We ran DFT-PBEsol on neutral O in an interstitial position in monoclinic La4Te2SeS (#10) (32-atom cell) and found that its average DOS within approximately ±0.4 eV of the Fermi level is 0.520 states/eV per atom.
When a neutral W vacancy defect (next to 5 Mo and 3 W) in rhombohedral W-Mo compound W4Mo3 (#160) (28-atom cell) is calculated with DFT-r2SCAN, the average DOS within approximately ±0.4 eV of the Fermi level is 0.509 states/eV per atom.
We ran MVS on tetragonal Mg-Y-Sn compound MgY2Sn9 (#123) and found that its average DOS within approximately ±0.4 eV of the Fermi level is 0.422 states/eV per atom.
When trigonal Ba-Ni-Cu compound Ba6NiCu (#163) is calculated with SG4, the average DOS within approximately ±0.4 eV of the Fermi level is 0.974 states/eV per atom.
We ran EV93 on a Cu substitutional on Ag in rhombohedral YAgAl4Ge2 (yttrium silver aluminum germanide) (#166) (1 in 4) and found that its average DOS within approximately ±0.4 eV of the Fermi level is 0.229 states/eV per atom.
When Cl substituting for C in La6In2CO (Fm-3m) (1 in 4) is calculated with DFT-HSE06, the average DOS within approximately ±0.4 eV of the Fermi level is 0.405 states/eV per atom.
We ran DFT (LDA) on an Al substitutional on Sn (site 2 of 2) in tetragonal Sc-Ru-Sn compound ScRu4Sn3 (#139) (1 in 12) and found that its average DOS within approximately ±0.4 eV of the Fermi level is 0.407 states/eV per atom.
We ran BEEF-vdW on SnSi3 (P3m1) and found that its average DOS within approximately ±0.4 eV of the Fermi level is 0.092 states/eV per atom.
We ran DFT-PBEsol on a Co substitutional on Cu (next to 2 Cu, 6 Ni and 4 Sn) in orthorhombic Ni-Cu-Sn compound Ni3Cu3Sn2 (#47) (1 in 12) and found that its average DOS within approximately ±0.4 eV of the Fermi level is 0.577 states/eV per atom and its degree of spin polarisation around EF is -2.81 %.
We ran DFT-HSE06 on neutral antisite Zn on the Ir sublattice in orthorhombic Ir-Au-Zn compound Ir2AuZn3 (#65) (24-atom cell) and found that its average DOS within approximately ±0.4 eV of the Fermi level is 0.203 states/eV per atom.
We ran HISS on a neutral Pt vacancy (next to 2 Mg, 8 Pt and 2 Sn) in MgPt6Sn (P4/mmm) (32-atom cell) and found that its average DOS within approximately ±0.4 eV of the Fermi level is 0.420 states/eV per atom.
We ran HISS on a neutral Rh vacancy defect in tetragonal Mg-Rh-Ag compound Mg6RhAg (#139) (72-atom cell) and found that its average DOS within approximately ±0.4 eV of the Fermi level is 0.285 states/eV per atom.